First-principles data

| Formula | Case | Method | Remark | Activation barrier from the adsorbed reactant [eV] |
|---|---|---|---|---|
| Al(CH3)2Cl* → Al(CH3)2* + Cl* on the Al-terminated RuAl(100) surface with 6.5 CH3/nm² preadsorbed | slab area 1.07 × 10⁻¹⁴ cm² per cell | RPBE//rev-vdW-DF2 | an adsorbed state may be short-lived; the saddle has no imaginary mode on a rigid slab; the layer rearranges into a higher form than its reference, and a lower one may exist; the reactant is unbound in this method, so this means little | 2.46 |
| CHCHCHC* dissociation into CHCHCH* and C* on Rh(100) | - | r²SCAN+rVV10//rev-vdW-DF2 | the same calculation in rev-vdW-DF2 missed its lab check | 0.66 |